Task: estimate the r2SCAN+rVV10 result for BaYAgTeSe2 (space group Cmcm).
Answer: CBM effective mass 0.73 m₀